Within r²SCAN, Fe₂TmSi₂ (space group I4/mmm) is found to have a Curie temperature T_C neglecting the 4f magnetic moments of 947 K, a mean-field transition temperature T_MF without 4f moments of 1640 K, a Weiss constant θ without 4f-electron moments of 1640 K and a magnon bandwidth of 742 meV.